Calculated properties

A Sn substitutional on Al (site 1 of 3) in Al6Co5Rh (No. 123) (1 in 24) was studied in DFT (PBEsol), where its ΔE_sub equals 1.72 eV.

Within DFT (PBEsol), Bi2MgSrCs2 (No. 115) is found to have an effective mass of electrons of 0.11 m₀.

ZnMgO2(001) (No. 141) (4.3 Å film) was studied in DFT (PBEsol), where its surface energy γ equals 0.85 J m⁻².

ZrYGe (No. 129) was studied in HSE06 hybrid DFT, where its near-Fermi-level density of states (DOS, window half-width ≈ 0.2 eV) equals 0.510 states/eV per atom.

A slab cut parallel to the (001) plane of Ni4SrP2 (about 9 Å thick (on the ordered crystal's own axes)) was studied in DFT-LDA, where its near-Fermi-level density of states (DOS, window half-width ≈ 0.2 eV) equals 0.896 states/eV per atom.

NbWB (Cmcm) was studied in HSE06 hybrid DFT (remark: doubtful: it includes the strain energy of another functional's geometry), where its E_form equals -0.61 eV per atom.

Within MACE-MPA-0 (machine-learned potential), Ba4SrCaO6 (C2/m) is found to have a V/N of 19.8 Å^3/atom.

Within r2SCAN meta-GGA, a neutral vacancy on the Bi sublattice (12-fold site) in Bi2Mg (No. 12) (36-atom cell) (remark: doubtful: the cells may differ in a second way, such as a distortion that only some of them made, so their differences needn't come from the stated change) is found to have an average outward displacement of the defect's nearest neighbors of -0.068 Å and a greatest distance moved by any host atom of 1.022 Å.

An Al substitutional on Ge in Au2BaGeTe4 (No. 23) (1 in 4) was studied in r2SCAN meta-GGA, where its unit-cell parameter a equals 7.356 Å, its length of lattice vector b equals 8.127 Å, its c lattice constant equals 8.927 Å, its average distance from the dopant site to its 4 nearest neighbors equals 2.629 Å and its volumetric strain based on volume per atom equals -2.390 %.

Within DFT (PBEsol), Zn2MgCaSe4 (No. 38) is found to have a highest Γ-point phonon frequency of the simulation cell of 280.0 cm^-1.

Within HSE06 hybrid DFT, Pd2SrSi2(100) (No. 139) (8.5 Å film) is found to have a near-Fermi-level density of states (DOS, window half-width ≈ 0.2 eV) of 0.472 states/eV per atom.

Within PET-OMAD-S (machine-learned potential), a neutral vacancy on the Se sublattice (site 3 of 4) in Cd4BeSSe4 (No. 160) (40-atom cell, from the pure elements) is found to have an E_form of 2.55 eV.